First-principles data

Ti4CP2N (P-3m1), S(P), 1 in 8
functional: PET-MAD-S 1.6 (machine-learned potential)
substitution energy: -0.86 eV

Ti9Zn3C2N (P-3m1)
functional: r2SCAN
formation energy per atom: -0.73 eV/atom

MgCdTe2 (R3m), (11-20) surface, 9.2 Å film
functional: PET-OMat-S (machine-learned potential)
surface energy γ: 0.24 J/m²

AlGaGe4Sb2 (I-4)
functional: HSE06
formation energy per atom: 0.00 eV/atom

zinc telluride (ZnTe) (F-43m), Sc(Zn), 1 in 16
functional: r2SCAN
remark: doubtful: the moment doesn't fit the electron count, so bands are partly filled on this k-mesh
total spin moment per cell: 0.750 Bohr magnetons
largest on-site spin moment: 0.468 Bohr magnetons

K-Pb-Bi compound KPbBi (P6_3mc), (11-20) facet, 9.3 Å film
functional: BEEF-vdW
remark: doubtful: it includes the strain energy of another functional's geometry
surface energy γ: 0.31 J/m²

GaAlSbAs (Cm)
functional: vdW-DF2
mean atomic volume: 28.8 Å^3/atom

lead diselenide (PbSe2) (Pa-3), (110) facet, 5.1 Å film
functional: TM
calculated smallest direct gap: 1.257 eV